DFT results

[PBEsol+DMFT] ZrTiTa2Si2 (P4mm): largest lasting moment of a d shell in the paramagnet = 0.108 μB, largest instantaneous moment of a d shell = 1.621 μB, mass enhancement of the quasiparticles = 1.067
[DFT (PBEsol)] Hf3Si5C8 (P3m1): volume = 12.3 Å³ per atom
[HSE06 hybrid DFT] niobium gallium carbide (R3m): density of states within about 0.2 eV of the Fermi level = 0.332 states/eV per atom, mean Fermi velocity = 5.742 10⁵ m/s
[DFT (PBEsol)] Sr4SiGeO8 (F222): shear modulus (Hill average) = 30.66 GPa, Young's modulus (Hill average) = 82.37 GPa, highest zone-centre vibration of the computed cell = 862.4 cm⁻¹, energy of mixing from Sr2GeO4 and Sr2SiO4 in the Fddd structure = 3.386 meV/atom, Poisson's ratio (Hill average) = 0.343, longitudinal speed of sound in a polycrystal = 5.364 km/s
[DFT-LDA] NiAl2 (Fm-3m): density of states within about 0.4 eV of the Fermi level = 0.440 states/eV per atom, highest zone-centre vibration of the computed cell = 346.4 cm⁻¹
[DFT (PBEsol)] RaMgPH (P3m1): hole mass (harmonic mean over directions) = 0.668 m_e, shear modulus (Hill average) = 27.07 GPa, Young's modulus (Hill average) = 67.17 GPa, elastic constant C11 = 98.60 GPa, elastic constant C12 = 41.30 GPa
[r2SCAN meta-GGA] BaCaIrAgN (Imma), +1% equibiaxial strain in (001) (remark: without LO-TO splitting): highest zone-center phonon frequency = 797 cm⁻¹
[r2SCAN0] Cd3Zn3SeTe5 (P3m1), at a pressure of 1 GPa: volume = 30.0 Å³ per atom
[HSE06 hybrid DFT] Al3B2As5 (R3m), +1.2% biaxial strain in the (10-10) plane: volume = 19.4 Å³ per atom
[MACE-MPA-0 (machine-learned potential)] CuZnHgBO4 (I-4): volume = 11.3 Å³ per atom
[DFT (PBEsol)] Pt3Ni2Au (P4/mmm), at a pressure of 2.5 GPa: change in volume = -1.009 %
[DFT-LDA] ScPdP (F-43m): lowest optical phonon at the zone centre (negative if imaginary) = 236.9 cm⁻¹
[HSE06 hybrid DFT] KNaLi2S2 (P4mm): volume = 20.1 Å³ per atom
[HISS] MgRh2NiC (P4/mmm), -2.4% biaxial strain in the (110) plane: calculated band gap = 0.00 eV
[HSE06 hybrid DFT] TiPd2 (Fmmm): calculated band gap = 0.00 eV
[r2SCAN meta-GGA] InGa5Sb6 (P-4m2) (remark: doubtful: the gap is so narrow that the bands may be inverted): hole mass (harmonic mean over directions) = 0.046 m_e